the gas-phase protolysis Ni(CH2CHCH2)Cp + HN(CH3)2 → Ni(N(CH3)2)Cp + CH3CHCH2; ωB97M-V//ωB97X-D3(BJ) (remark: this method missed its lab check on transition metals' reaction enthalpies); enthalpy of reaction at 298 K: 37.6 kJ/mol; Gibbs free energy of reaction at 100 °C and 1 bar: 24.5 kJ/mol; Gibbs free energy of reaction at 200 °C and 1 bar: 21.4 kJ/mol; Gibbs free energy of reaction at 300 °C and 1 bar: 18.4 kJ/mol; Gibbs free energy of reaction at 400 °C and 1 bar: 15.4 kJ/mol
the gas-phase oxidative addition Mo(EtCp)2 + HCl → MoH(EtCp)2Cl; PBE0-D3(BJ)//ωB97X-D3(BJ) (remark: the same calculation in ωB97M-V missed its lab check on transition metals' reaction enthalpies); enthalpy of reaction at 298 K: -164.5 kJ/mol
gas-phase protolysis MoH2(EtCp)2 + CH3OH → MoH(CH3O)(EtCp)2 + H2; PW6B95-D3(BJ)//ωB97X-D3(BJ) (remark: the same calculation in ωB97M-V missed its lab check on transition metals' reaction enthalpies); enthalpy of reaction at 298 K: 2.4 kJ/mol
gas-phase reaction HfCl4 + SiH3OSiOSiH3 → Hf(SiCl(OSiH3)2)Cl3, second reactant: a molecular model of a twofold Si, which is a silylene; surface modeled: silica; r²SCAN-D4//ωB97X-D3(BJ) (remark: not checked against measurements; the new group bends back onto the metal, which a surface may not allow); enthalpy of reaction at 298 K: -57.6 kJ/mol
the gas-phase protolysis NiCl2 + CH3CH(CH3)OH → Ni(CH3CH(CH3)O)Cl + HCl; PW6B95-D3(BJ)//ωB97X-D3(BJ) (remark: the same calculation in ωB97M-V missed its lab check on transition metals' reaction enthalpies); enthalpy of reaction at 298 K: 49.6 kJ/mol
gas-phase conversion of SiHClI₂ to SiCl₂I₂ via protonolysis by HCl with release of H₂; PBE0-D3(BJ)//ωB97X-D3(BJ); enthalpy of reaction at 298 K: -72.5 kJ/mol
bimolecular gas-phase exchange WBr₅ + SiH₂I₂ → WBr₄I + SiH₂BrI; PW6B95-D3(BJ)//ωB97X-D3(BJ) (remark: not checked against measurements; strong spin-orbit coupling is left out); enthalpy of reaction at 298 K: -10.8 kJ/mol
the gas-phase reaction CH2CNCCH → CHCNC + CH2; r²SCAN+rVV10//PBE0-D3(BJ) (remark: not checked against measurements); reaction enthalpy at 298 K: 401.4 kJ/mol
gas-phase conversion of W(NH₂)₃Br₂ to W(NH₂)₄Br via protonolysis by NH₃ with release of HBr; CCSD(T)//ωB97X-D3(BJ) (remark: the same calculation in ωB97M-V missed its lab check on transition metals' reaction enthalpies; strong spin-orbit coupling is left out); enthalpy of reaction at 298 K: 65.1 kJ/mol
the gas-phase ligand exchange TiH3Br + BH3 → TiH4 + BH2Br; r²SCAN-D4//ωB97X-D3(BJ) (remark: not checked against measurements); enthalpy of reaction at 298 K: 128.2 kJ/mol
the gas-phase ligand exchange Ni(CH2CHCH2)2 + SiCl(CH3)3 → Ni(CH2CHCH2)Cl + Si(CH2CHCH2)(CH3)3; PW6B95-D3(BJ)//ωB97X-D3(BJ) (remark: not checked against measurements); enthalpy of reaction at 298 K: 86.5 kJ/mol
the gas-phase protolysis ZrF4 + HN(CH3)2 → Zr(N(CH3)2)F3 + HF; ωB97M-V//ωB97X-D3(BJ) (remark: this method missed its lab check on transition metals' reaction enthalpies); enthalpy of reaction at 298 K: 102.1 kJ/mol; Gibbs free energy of reaction at 100 °C and 1 bar: 103.7 kJ/mol; Gibbs free energy of reaction at 200 °C and 1 bar: 104.5 kJ/mol; Gibbs free energy of reaction at 300 °C and 1 bar: 105.3 kJ/mol; Gibbs free energy of reaction at 400 °C and 1 bar: 106.0 kJ/mol
the gas-phase abstraction SiH(CH3)3 + F → SiH(CH2)(CH3)2 + HF; CCSD(T)//ωB97X-D3(BJ); enthalpy of reaction at 298 K: -143.9 kJ/mol
the gas-phase insertion In(CH3)3 + SiHCl → In(SiHClCH3)(CH3)2; ωB97M-V//ωB97X-D3(BJ); enthalpy of reaction at 298 K: -228.2 kJ/mol; Gibbs free energy of reaction at 100 °C and 1 bar: -168.6 kJ/mol; Gibbs free energy of reaction at 200 °C and 1 bar: -152.1 kJ/mol; Gibbs free energy of reaction at 300 °C and 1 bar: -135.5 kJ/mol; Gibbs free energy of reaction at 400 °C and 1 bar: -119.1 kJ/mol
bimolecular gas-phase exchange GeCl₃CH₃ + Al(CH₃)₃ → GeCl₂(CH₃)₂ + Al(CH₃)₂Cl; PBE0-D3(BJ)//ωB97X-D3(BJ) (remark: not checked against measurements); enthalpy of reaction at 298 K: -102.0 kJ/mol
the gas-phase ligand exchange In(CH3)3 + SnCl4 → In(CH3)2Cl + Sn(CH3)Cl3; PBE0-D3(BJ)//ωB97X-D3(BJ) (remark: not checked against measurements); enthalpy of reaction at 298 K: -97.0 kJ/mol
gas-phase ligand exchange MoHCp(CO)3 + Zn(C2H5)2 → Mo(C2H5)Cp(CO)3 + ZnH(C2H5); ωB97M-V//ωB97X-D3(BJ) (remark: not checked against measurements); enthalpy of reaction at 298 K: 53.5 kJ/mol; Gibbs free energy of reaction at 100 °C and 1 bar: 61.7 kJ/mol; Gibbs free energy of reaction at 200 °C and 1 bar: 63.1 kJ/mol; Gibbs free energy of reaction at 300 °C and 1 bar: 64.5 kJ/mol; Gibbs free energy of reaction at 400 °C and 1 bar: 65.7 kJ/mol
gas-phase conversion of ScBr₂Cl to ScBrCl₂ via protonolysis by HCl with release of HBr; PBE0-D3(BJ)//ωB97X-D3(BJ) (remark: the same calculation in ωB97M-V missed its lab check on transition metals' reaction enthalpies); enthalpy of reaction at 298 K: 1.7 kJ/mol
the gas-phase ligand exchange SiBr3CH3 + Al(CH3)3 → SiBr2(CH3)2 + Al(CH3)2Br; PW6B95-D3(BJ)//ωB97X-D3(BJ) (remark: not checked against measurements); enthalpy of reaction at 298 K: -94.6 kJ/mol
reaction of VCl₄ with SiH₄ to form V(SiH₃)Cl₃ and HCl in the gas phase; r²SCAN-D4//ωB97X-D3(BJ) (remark: not checked against measurements); enthalpy of reaction at 298 K: 125.4 kJ/mol
bimolecular gas-phase exchange InH₂(CH₃) + AlH₃ → InH₃ + AlH₂(CH₃); ωB97M-V//ωB97X-D3(BJ) (remark: not checked against measurements); enthalpy of reaction at 298 K: -25.5 kJ/mol; Gibbs free energy of reaction at 100 °C and 1 bar: -25.2 kJ/mol; Gibbs free energy of reaction at 200 °C and 1 bar: -25.1 kJ/mol; Gibbs free energy of reaction at 300 °C and 1 bar: -25.0 kJ/mol; Gibbs free energy of reaction at 400 °C and 1 bar: -25.0 kJ/mol
gas-phase silylation NiCp(NO) + SiH4 → Ni(SiH3)(NO) + CpH; PW6B95-D3(BJ)//ωB97X-D3(BJ) (remark: not checked against measurements; spin-contaminated); enthalpy of reaction at 298 K: 191.2 kJ/mol
gas-phase ligand exchange Hf(N(CH3)2)3Cp + AlCl3 → Hf(N(CH3)2)2CpCl + Al(N(CH3)2)Cl2; ωB97M-V//ωB97X-D3(BJ) (remark: not checked against measurements); enthalpy of reaction at 298 K: -63.8 kJ/mol; Gibbs free energy of reaction at 100 °C and 1 bar: -65.3 kJ/mol; Gibbs free energy of reaction at 200 °C and 1 bar: -65.9 kJ/mol; Gibbs free energy of reaction at 300 °C and 1 bar: -66.5 kJ/mol; Gibbs free energy of reaction at 400 °C and 1 bar: -67.1 kJ/mol
gas-phase conversion of Pt(CH₃)Cl(CO)₂ to PtCl₂(CO)₂ via protonolysis by HCl with release of CH₄; ωB97M-V//ωB97X-D3(BJ) (remark: this method missed its lab check on transition metals' reaction enthalpies); enthalpy of reaction at 298 K: -63.6 kJ/mol; Gibbs free energy of reaction at 100 °C and 1 bar: -57.7 kJ/mol; Gibbs free energy of reaction at 200 °C and 1 bar: -56.2 kJ/mol; Gibbs free energy of reaction at 300 °C and 1 bar: -54.5 kJ/mol; Gibbs free energy of reaction at 400 °C and 1 bar: -52.6 kJ/mol
the gas-phase ligand exchange PtH(MeCp)(CH3)2 + AlH3 → PtH2(MeCp)(CH3) + AlH2(CH3); PBE0-D3(BJ)//ωB97X-D3(BJ) (remark: not checked against measurements); enthalpy of reaction at 298 K: -66.4 kJ/mol
gas-phase reaction Rh(hfac)(CO)₂ + H₂ → RhH₂(hfac)(CO)₂, hfac: hexafluoroacetylacetonate; ωB97M-V//ωB97X-D3(BJ) (remark: this method missed its lab check on transition metals' reaction enthalpies); enthalpy of reaction at 298 K: 24.7 kJ/mol; Gibbs free energy of reaction at 100 °C and 1 bar: 67.9 kJ/mol; Gibbs free energy of reaction at 200 °C and 1 bar: 80.1 kJ/mol; Gibbs free energy of reaction at 300 °C and 1 bar: 92.4 kJ/mol; Gibbs free energy of reaction at 400 °C and 1 bar: 104.8 kJ/mol
bimolecular gas-phase exchange RuHCl₃ + BH₃ → RuH₂Cl₂ + BH₂Cl; r²SCAN-D4//ωB97X-D3(BJ) (remark: not checked against measurements; a ground state's spin is unsure); enthalpy of reaction at 298 K: -95.3 kJ/mol
gas-phase conversion of SiBr₂(OH)₂ to SiBr(OH)₃ via protonolysis by H₂O with release of HBr; CCSD(T)//ωB97X-D3(BJ); enthalpy of reaction at 298 K: -29.6 kJ/mol
vapor-phase oxidative addition (OA) step IrCl(CO)₂ + CH₃OH → IrH(CH₃O)Cl(CO)₂; CCSD(T)//ωB97X-D3(BJ) (remark: the same calculation in ωB97M-V missed its lab check on transition metals' reaction enthalpies); enthalpy of reaction at 298 K: -34.1 kJ/mol
the gas-phase ligand exchange HfF4 + SiCl4 → HfClF3 + SiCl3F; PBE0-D3(BJ)//ωB97X-D3(BJ) (remark: not checked against measurements); enthalpy of reaction at 298 K: -26.8 kJ/mol
gas-phase reaction Hf(MeCp)2(CH3)2 + Si(OH)(CH3)(OSiH3)2 → Hf(OSi(CH3)(OSiH3)2)(MeCp)2(CH3) + CH4, second reactant: a molecular model of a silanol beside a methyl; surface modeled: a low-k organosilicate; PBE0-D3(BJ)//ωB97X-D3(BJ) (remark: not checked against measurements); enthalpy of reaction at 298 K: -208.7 kJ/mol
reaction of YCl₃ with SiH₂Cl₂ to form Y(SiHCl₂)Cl₂ and HCl in the gas phase; CCSD(T)//ωB97X-D3(BJ) (remark: not checked against measurements; a species has a lower isomer; an atom bridges the metal and another atom in the product); enthalpy of reaction at 298 K: 154.6 kJ/mol